Calculated properties

BEEF-vdW predicts that tetragonal HfTaRh₆ (P4/mmm, no. 123) has a formation energy from the elements of -0.7 eV/atom.
HSE06 predicts that monoclinic ordered Ba₀.₅Sr₁.₅CdSb₂ (Cm, no. 8) has a Ba–neighbour distance averaged over the 5 closest atoms of 3.462 angstrom and a Sr–neighbour distance averaged over the 5 closest atoms of 3.387 angstrom.
HSE06+D3(BJ) gives trigonal ordered AgGaS₀.₅Te₁.₅ (P3m1, no. 156) (on the lattice of In2Ga2STe3) a density of electronic states g(E) within roughly 0.2 eV on either side of the Fermi level of 0.403 states/eV per atom.
HSE06 predicts that Mn2C (Pnnm) (remark: doubtful) has a cell volume per atom of 11 Å³/atom.
r²SCAN predicts that tetragonal HfIr (P4/mmm, no. 123) (on the lattice of NbIr) has a calculated bandgap of 0.0 eV.
HSE12s predicts that HgBe4SSe4 (R3m) (remark: without LO-TO splitting) has a highest optical phonon frequency at Γ of 631 1/cm.
rigid-ion Morse (force field) predicts that orthorhombic BaCa₂O₃ (Immm, no. 71) (remark: without LO-TO splitting) has a highest optical phonon frequency at Γ of 564 1/cm.
rVV10 predicts that trigonal WSTe (P3̄m1, no. 164) (on the lattice of HfSTe) has a density of electronic states g(E) within roughly 0.2 eV on either side of the Fermi level of 0.572 states/eV per atom.
LDA predicts that trigonal NbWS₃Te (P3m1, no. 156) has a cell volume per atom of 19 Å³/atom.
r²SCAN gives hexagonal Mg₃Ir₂PdIn₃ (P6̄2m, no. 189) a crystal density of 9.480 g cm⁻³, a mean NN distance of 2.746 angstrom, a cell parameter a of 7.615 angstrom, a lattice parameter c of 3.168 angstrom and an avg. NN distance at the Pd site (11 neighbors) of 2.818 angstrom.
PBEsol gives Cu2PbSTeSe (P21) a density of electronic states g(E) within roughly 0.4 eV on either side of the Fermi level of 0.658 states/eV per atom, a VRH shear modulus G of 7.27 GPa, a modulus of elasticity (Hill average) of 20.88 GPa, a Voigt-Reuss-Hill Poisson ratio ν_VRH of 0.436, a longitudinal sound speed in the polycrystalline material of 3.133 km/s and a vt (polycrystal) of 1.058 km/s.
r²SCAN gives rhombohedral ZnSnSbBi (R3m, no. 160) a calculated bandgap of 0.0 eV.